Relaxed structures from a DFT study of N on P's site at the B core of the 30° Shockley partial in BP (F-43m)

They can include metastable forms and reference structures, such as a clean host or a free molecule. Learned potentials proposed many of the starting structures, and made any amorphous part.

The defect in the perfect supercell (B288NP287, charge +2), relaxed in r2SCAN:
576
Lattice="16.6672 -15.714 0 16.6672 15.714 0 0 0 12.8304" pbc="T T T"
B 18.519 -13.097 -0.001
B 14.816 -10.478 0
B 20.373 -10.477 -0.001
B 11.111 -7.858 0
B 16.669 -7.858 0
B 7.404 -5.239 -0.001
B 12.964 -5.238 0
B 18.524 -5.24 0
B 9.258 -2.618 -0.001
B 14.816 -2.618 0
B 20.376 -2.622 -0.001
B 5.553 -0.001 -0.001
B 16.667 0 0
B 22.226 -0.005 -0.001
B 7.407 2.621 -0.001
B 18.519 2.617 0
B 24.077 2.613 0
B 29.63 2.614 -0.001
P 24.076 4.581 -0.001
B 20.37 5.235 0
B 25.927 5.235 0
B 11.116 7.858 0.001
B 22.221 7.854 0
B 12.962 10.468 0.001
B 16.664 15.71 -0.001
B 15.741 -13.098 1.603
P 15.743 -11.13 1.602
P 21.299 -11.129 1.602
B 12.038 -10.479 1.603
B 17.595 -10.477 1.603
P 12.038 -8.511 1.602
P 17.597 -8.51 1.602
P 23.153 -8.51 1.601
B 13.89 -7.858 1.604
B 19.449 -7.858 1.603
P 8.331 -5.891 1.602
P 13.892 -5.891 1.603
P 19.458 -5.892 1.599
P 25.011 -5.893 1.596
B 10.184 -5.238 1.603
B 15.745 -5.238 1.604
B 21.315 -5.241 1.597
B 26.856 -5.242 1.575
P 4.626 -3.273 1.601
P 10.184 -3.271 1.602
P 15.743 -3.271 1.603
P 21.306 -3.275 1.6
P 26.857 -3.282 1.596
B 6.478 -2.62 1.603
B 12.036 -2.617 1.603
B 17.596 -2.62 1.604
B 23.158 -2.627 1.6
B 28.705 -2.625 1.601
P 0.924 -0.655 1.602
P 6.48 -0.653 1.602
P 17.595 -0.653 1.603
P 23.155 -0.661 1.6
P 28.706 -0.658 1.601
P 12.036 -0.649 1.601
B 2.776 -0.002 1.603
B 8.332 0.001 1.603
B 13.887 0.006 1.601
B 19.447 -0.003 1.604
B 25.008 -0.017 1.598
B 30.556 -0.004 1.603
P 2.778 1.965 1.602
P 8.333 1.968 1.602
P 13.886 1.975 1.599
P 19.446 1.964 1.603
P 25.006 1.954 1.599
P 30.557 1.963 1.602
B 4.629 2.618 1.603
B 10.184 2.622 1.603
B 15.74 2.62 1.603
B 21.298 2.615 1.604
B 26.854 2.613 1.603
P 10.185 4.588 1.601
P 15.739 4.587 1.601
P 21.297 4.582 1.603
P 26.854 4.581 1.602
B 6.483 5.238 1.603
B 12.036 5.243 1.603
B 17.59 5.237 1.602
B 23.149 5.233 1.604
P 12.037 7.207 1.602
P 17.59 7.205 1.601
P 23.148 7.201 1.603
B 8.338 7.856 1.601
B 13.888 7.856 1.604
B 19.441 7.855 1.603
B 24.999 7.855 1.604
P 13.886 9.821 1.603
P 19.435 9.822 1.599
B 15.734 10.473 1.603
B 21.289 10.474 1.601
P 15.738 12.44 1.601
B 17.589 13.092 1.603
P 16.668 -13.75 3.206
B 18.519 -13.097 3.207
P 12.965 -11.131 3.206
P 18.521 -11.129 3.206
B 14.816 -10.478 3.207
B 20.373 -10.477 3.207
P 9.259 -8.512 3.206
P 14.818 -8.511 3.206
P 20.376 -8.51 3.206
B 11.111 -7.859 3.207
B 16.67 -7.858 3.207
B 22.228 -7.859 3.207
P 11.111 -5.891 3.206
P 16.675 -5.891 3.206
P 22.235 -5.893 3.206
B 7.402 -5.239 3.207
B 12.964 -5.238 3.207
B 18.531 -5.24 3.207
B 24.086 -5.242 3.207
P 7.405 -3.272 3.206
P 12.963 -3.27 3.206
P 18.525 -3.273 3.206
P 24.082 -3.277 3.206
P 29.63 -3.276 3.206
B 3.7 -2.621 3.207
B 9.257 -2.619 3.207
B 14.815 -2.616 3.207
B 20.379 -2.624 3.207
B 25.933 -2.63 3.207
P 3.702 -0.654 3.206
P 9.258 -0.651 3.206
P 20.376 -0.657 3.206
P 25.932 -0.664 3.206
P 31.482 -0.656 3.206
P 14.814 -0.648 3.206
B 5.554 -0.001 3.207
B 11.11 0.002 3.207
B 16.667 0 3.207
B 22.229 -0.007 3.207
B 27.78 -0.006 3.207
P 5.556 1.966 3.206
P 11.11 1.969 3.206
P 16.666 1.967 3.206
P 22.226 1.96 3.206
P 27.78 1.961 3.206
B 7.407 2.619 3.207
B 12.961 2.623 3.207
B 18.518 2.618 3.207
B 24.079 2.607 3.208
B 29.631 2.615 3.207
P 7.409 4.586 3.206
P 12.962 4.588 3.206
P 18.517 4.585 3.206
P 24.077 4.578 3.206
B 9.259 5.239 3.207
B 14.813 5.238 3.207
B 20.369 5.236 3.207
B 25.927 5.234 3.207
P 9.262 7.205 3.206
P 14.814 7.204 3.206
P 20.368 7.203 3.206
B 11.113 7.856 3.207
B 16.665 7.855 3.207
B 22.22 7.854 3.207
P 11.116 9.819 3.206
P 16.663 9.822 3.206
P 22.216 9.822 3.206
B 12.963 10.472 3.207
B 18.513 10.474 3.207
P 18.515 12.44 3.206
B 14.813 13.092 3.207
B 16.666 15.711 3.207
B 15.741 -13.098 4.811
P 15.743 -11.13 4.81
P 21.299 -11.129 4.81
B 12.038 -10.479 4.811
B 17.595 -10.477 4.811
P 12.038 -8.511 4.81
P 17.597 -8.51 4.81
P 23.153 -8.51 4.811
B 13.89 -7.858 4.811
B 19.449 -7.858 4.812
P 8.331 -5.892 4.809
P 13.892 -5.891 4.809
P 19.458 -5.892 4.813
P 25.011 -5.893 4.816
B 10.184 -5.238 4.811
B 15.744 -5.238 4.81
B 21.315 -5.241 4.817
B 26.856 -5.242 4.839
P 4.626 -3.273 4.811
P 10.184 -3.271 4.81
P 15.743 -3.27 4.809
P 21.306 -3.275 4.812
P 26.857 -3.282 4.816
B 6.478 -2.62 4.811
B 12.036 -2.617 4.811
B 17.596 -2.62 4.811
B 23.158 -2.627 4.814
B 28.705 -2.625 4.813
P 0.924 -0.655 4.81
P 6.48 -0.653 4.81
P 17.595 -0.653 4.809
P 23.155 -0.661 4.812
P 28.706 -0.658 4.811
P 12.036 -0.65 4.81
B 2.776 -0.002 4.811
B 8.332 0.001 4.811
B 13.887 0.005 4.813
B 19.447 -0.003 4.811
B 25.008 -0.018 4.817
B 30.556 -0.004 4.811
P 2.778 1.965 4.81
P 8.333 1.968 4.81
P 13.886 1.975 4.813
P 19.446 1.964 4.809
P 25.006 1.954 4.813
P 30.557 1.963 4.81
B 4.629 2.618 4.811
B 10.184 2.622 4.812
B 15.739 2.62 4.812
B 21.298 2.615 4.811
B 26.854 2.613 4.812
P 10.185 4.588 4.811
P 15.739 4.587 4.811
P 21.297 4.582 4.809
P 26.854 4.581 4.81
B 6.483 5.238 4.811
B 12.035 5.243 4.811
B 17.59 5.237 4.812
B 23.149 5.233 4.811
P 12.037 7.207 4.809
P 17.59 7.205 4.811
P 23.148 7.202 4.809
B 8.338 7.856 4.813
B 13.888 7.856 4.81
B 19.441 7.855 4.812
B 24.999 7.855 4.811
P 13.886 9.821 4.809
P 19.435 9.822 4.813
B 15.734 10.473 4.811
B 21.289 10.474 4.813
P 15.738 12.439 4.811
B 17.589 13.092 4.812
P 16.667 -13.75 6.414
B 18.519 -13.097 6.415
P 12.964 -11.132 6.414
P 18.521 -11.13 6.414
B 14.816 -10.479 6.415
B 20.373 -10.477 6.415
P 9.26 -8.512 6.413
P 14.817 -8.511 6.413
P 20.375 -8.51 6.414
B 11.111 -7.858 6.415
B 16.669 -7.858 6.415
B 22.228 -7.859 6.417
P 11.111 -5.891 6.413
P 16.671 -5.891 6.413
P 22.248 -5.894 6.426
B 7.404 -5.239 6.415
B 12.964 -5.238 6.414
B 18.524 -5.24 6.415
B 24.115 -5.242 6.435
P 7.406 -3.272 6.414
P 12.964 -3.271 6.413
P 18.523 -3.273 6.414
P 24.087 -3.281 6.42
P 29.628 -3.278 6.417
B 25.942 -2.658 6.435
B 3.698 -2.622 6.416
B 9.258 -2.618 6.415
B 14.816 -2.618 6.415
B 20.375 -2.622 6.415
P 3.701 -0.654 6.414
P 9.259 -0.65 6.414
P 14.815 -0.65 6.414
P 20.374 -0.655 6.414
P 25.937 -0.676 6.426
P 31.481 -0.657 6.415
B 5.553 -0.001 6.415
B 11.11 0.004 6.416
B 16.667 0 6.415
B 22.226 -0.005 6.415
B 27.78 -0.007 6.417
P 5.556 1.966 6.414
P 11.11 1.973 6.416
P 16.667 1.967 6.414
P 22.225 1.962 6.414
P 27.779 1.961 6.414
B 7.407 2.621 6.415
B 12.958 2.633 6.421
B 18.519 2.617 6.415
B 24.077 2.613 6.415
B 29.63 2.614 6.415
P 7.409 4.587 6.414
P 12.956 4.607 6.423
P 18.518 4.584 6.414
P 24.076 4.581 6.413
B 9.26 5.242 6.416
B 14.812 5.241 6.416
B 20.37 5.235 6.415
B 25.927 5.235 6.415
P 9.263 7.207 6.417
P 14.812 7.205 6.414
P 20.369 7.203 6.414
B 11.116 7.858 6.414
B 16.661 7.856 6.416
B 22.221 7.854 6.415
P 16.642 9.821 6.424
P 22.219 9.822 6.414
B 12.962 10.468 6.414
B 18.502 10.473 6.421
P 18.512 12.44 6.416
B 14.81 13.09 6.416
B 16.664 15.71 6.415
P 11.124 9.813 6.47
B 15.74 -13.099 8.019
P 15.742 -11.131 8.018
P 21.299 -11.129 8.018
B 12.038 -10.478 8.019
B 17.593 -10.478 8.019
P 12.038 -8.511 8.017
P 17.595 -8.511 8.017
P 23.152 -8.509 8.018
B 8.333 -7.859 8.019
B 13.89 -7.858 8.019
B 19.447 -7.859 8.019
P 8.332 -5.892 8.017
P 13.891 -5.891 8.017
P 19.451 -5.892 8.017
B 10.184 -5.238 8.018
B 15.743 -5.238 8.018
B 21.303 -5.241 8.02
P 4.627 -3.273 8.018
P 10.185 -3.271 8.017
P 15.743 -3.271 8.017
P 21.302 -3.275 8.018
B 6.479 -2.619 8.019
B 12.037 -2.618 8.019
B 17.595 -2.62 8.019
B 23.155 -2.625 8.021
B 28.702 -2.62 8.023
P 0.921 -0.658 8.018
P 6.481 -0.651 8.018
P 12.037 -0.65 8.018
P 17.594 -0.653 8.017
P 23.153 -0.658 8.018
P 28.705 -0.657 8.019
B 2.774 -0.003 8.02
B 8.333 0.004 8.019
B 13.888 0.004 8.019
B 19.447 -0.002 8.019
B 25.004 -0.007 8.02
B 30.553 -0.006 8.019
P 2.777 1.964 8.018
P 8.335 1.972 8.018
P 13.887 1.973 8.019
P 19.446 1.965 8.017
P 25.003 1.96 8.017
P 30.557 1.961 8.018
B 4.629 2.619 8.019
B 10.185 2.628 8.021
B 15.74 2.621 8.019
B 21.298 2.615 8.019
B 26.853 2.615 8.019
P 10.188 4.598 8.021
P 15.739 4.587 8.018
P 21.297 4.583 8.017
P 26.854 4.582 8.017
B 6.484 5.241 8.019
B 17.591 5.237 8.019
B 23.149 5.234 8.019
B 12.025 5.274 8.038
P 17.589 7.204 8.018
P 23.148 7.202 8.017
P 12.025 7.263 8.038
B 8.332 7.858 8.023
B 13.885 7.858 8.014
B 19.441 7.855 8.019
P 13.826 9.813 8.039
P 19.437 9.822 8.019
B 15.7 10.473 8.039
B 21.291 10.474 8.019
P 15.729 12.434 8.021
B 17.583 13.089 8.021
P 25.053 -5.901 8.059
P 26.878 -3.318 8.058
B 26.975 -5.325 8.228
P 16.662 -13.757 9.621
B 18.515 -13.101 9.623
P 12.964 -11.131 9.621
P 18.519 -11.132 9.621
B 14.816 -10.478 9.623
B 20.371 -10.479 9.623
P 9.26 -8.511 9.621
P 14.817 -8.511 9.621
P 20.373 -8.511 9.621
B 11.111 -7.858 9.623
B 16.669 -7.858 9.623
B 22.224 -7.859 9.623
P 11.112 -5.891 9.621
P 16.671 -5.891 9.621
P 22.228 -5.893 9.621
B 7.405 -5.239 9.622
B 12.964 -5.238 9.622
B 18.523 -5.24 9.623
B 24.077 -5.246 9.623
P 7.406 -3.272 9.621
P 12.964 -3.271 9.621
P 18.522 -3.273 9.621
P 24.082 -3.278 9.621
P 29.582 -3.317 9.621
B 3.7 -2.62 9.623
B 9.258 -2.618 9.622
B 14.815 -2.618 9.622
B 20.375 -2.622 9.623
B 25.933 -2.621 9.623
P 3.703 -0.652 9.621
P 9.259 -0.651 9.621
P 14.815 -0.65 9.621
P 20.374 -0.655 9.621
P 25.93 -0.658 9.621
P 31.467 -0.674 9.621
B 5.556 0.003 9.623
B 11.11 0.004 9.622
B 16.667 0 9.623
B 22.225 -0.005 9.623
B 27.779 -0.003 9.623
P 5.56 1.973 9.621
P 11.111 1.971 9.621
P 16.667 1.967 9.621
P 22.225 1.963 9.621
P 27.78 1.963 9.621
B 7.414 2.632 9.622
B 12.96 2.628 9.622
B 18.519 2.618 9.623
B 24.076 2.613 9.623
B 29.631 2.616 9.623
P 7.421 4.606 9.621
P 12.958 4.599 9.621
P 18.518 4.584 9.621
P 24.076 4.581 9.621
B 14.812 5.242 9.622
B 20.37 5.236 9.623
B 25.927 5.235 9.623
B 9.282 5.274 9.622
P 14.809 7.207 9.621
P 20.369 7.203 9.621
P 9.285 7.264 9.621
B 16.66 7.856 9.622
B 22.221 7.855 9.622
B 11.111 8.114 9.622
N 11.113 9.823 9.621
P 16.652 9.822 9.621
P 22.219 9.822 9.621
B 12.717 10.388 9.622
B 18.508 10.474 9.622
P 18.514 12.44 9.621
B 14.788 13.058 9.623
B 16.656 15.7 9.623
B 26.974 -5.325 11.018
B 15.74 -13.099 11.226
P 15.742 -11.131 11.225
P 21.3 -11.129 11.224
B 12.038 -10.478 11.226
B 17.593 -10.478 11.226
P 12.038 -8.511 11.225
P 17.595 -8.511 11.225
P 23.152 -8.509 11.224
B 8.332 -7.859 11.226
B 13.89 -7.858 11.226
B 19.447 -7.859 11.226
P 8.332 -5.891 11.225
P 13.891 -5.891 11.225
P 19.451 -5.892 11.225
P 25.052 -5.901 11.184
B 10.184 -5.238 11.226
B 15.743 -5.238 11.226
B 21.303 -5.241 11.225
P 4.627 -3.272 11.225
P 10.185 -3.271 11.225
P 15.743 -3.271 11.225
P 21.302 -3.275 11.225
P 26.878 -3.317 11.185
B 6.479 -2.619 11.226
B 12.037 -2.618 11.226
B 17.595 -2.62 11.226
B 23.155 -2.625 11.225
B 28.702 -2.62 11.222
P 0.921 -0.658 11.224
P 6.481 -0.651 11.225
P 12.037 -0.65 11.225
P 17.595 -0.653 11.225
P 23.153 -0.658 11.225
P 28.705 -0.657 11.224
B 2.774 -0.003 11.226
B 8.333 0.004 11.225
B 13.888 0.004 11.226
B 19.447 -0.002 11.226
B 25.004 -0.007 11.225
B 30.553 -0.006 11.226
P 2.778 1.964 11.224
P 8.335 1.972 11.224
P 13.887 1.973 11.223
P 19.446 1.965 11.225
P 25.003 1.96 11.225
P 30.557 1.962 11.224
B 4.629 2.619 11.226
B 10.186 2.628 11.224
B 15.74 2.621 11.226
B 21.298 2.615 11.226
B 26.853 2.615 11.226
P 10.188 4.599 11.221
P 15.739 4.588 11.224
P 21.297 4.583 11.225
P 26.854 4.583 11.225
B 6.484 5.241 11.226
B 17.591 5.237 11.226
B 23.149 5.234 11.226
B 12.025 5.275 11.206
P 17.589 7.204 11.224
P 23.148 7.202 11.225
P 12.025 7.265 11.204
B 8.333 7.858 11.222
B 13.885 7.858 11.23
B 19.441 7.855 11.226
P 13.826 9.814 11.204
P 19.437 9.822 11.223
B 15.7 10.473 11.206
B 21.291 10.474 11.226
P 15.729 12.434 11.221
B 17.583 13.089 11.224
P 16.667 -13.75 12.828
P 12.964 -11.132 12.828
P 18.521 -11.13 12.828
P 9.26 -8.512 12.829
P 14.817 -8.511 12.829
P 20.376 -8.509 12.828
B 22.228 -7.859 12.828
P 11.111 -5.891 12.829
P 16.671 -5.891 12.829
P 22.248 -5.894 12.816
B 24.115 -5.242 12.81
P 7.406 -3.271 12.828
P 12.964 -3.271 12.829
P 18.523 -3.273 12.829
P 24.087 -3.281 12.823
P 29.628 -3.278 12.825
B 25.942 -2.657 12.811
B 3.698 -2.622 12.829
P 3.701 -0.654 12.828
P 9.259 -0.65 12.828
P 14.815 -0.65 12.828
P 20.374 -0.655 12.829
P 25.937 -0.676 12.817
P 31.481 -0.657 12.828
B 11.11 0.005 12.829
B 27.78 -0.007 12.828
P 5.556 1.967 12.828
P 11.11 1.973 12.827
P 16.667 1.967 12.828
P 22.225 1.962 12.829
P 27.78 1.961 12.828
B 12.958 2.634 12.823
P 7.41 4.588 12.828
P 12.956 4.608 12.819
P 18.518 4.585 12.828
B 9.26 5.242 12.829
B 14.812 5.241 12.829
P 9.263 7.207 12.825
P 14.812 7.205 12.828
P 20.369 7.203 12.828
B 16.661 7.856 12.828
P 11.124 9.813 12.772
P 16.642 9.821 12.818
P 22.219 9.822 12.828
B 18.502 10.473 12.823
P 18.512 12.44 12.827
B 14.81 13.09 12.829
